* C4H14O8P2Zn (space group C2/c): r2SCAN+rVV10 formation energy -1.00 eV/atom
* C2H4N8O2Zn (space group C2/c, monoclinic): r2SCAN+rVV10 formation energy -0.25 eV/atom
* ReNaKCl6 (space group P-31c, trigonal): r2SCAN+rVV10 formation energy -1.52 eV/atom
* alpha-ZnP2O6 (space group C2/c, monoclinic): r2SCAN formation energy -2.22 eV/atom [measured: ZnP2O6 (phase not stated): formation enthalpy = -497.9 kcal/mol (single crystal, 298.15 K)]
* Pb2AgK (space group Cmcm, orthorhombic): r2SCAN formation energy -0.18 eV/atom
* Zn15Cu (space group P-6m2, hexagonal): r2SCAN formation energy -0.02 eV/atom
* C13H11FeNO (space group P-1, triclinic): r2SCAN+rVV10 formation energy -0.02 eV/atom
* CoPt5As (space group P4/mmm): r2SCAN formation energy -0.20 eV/atom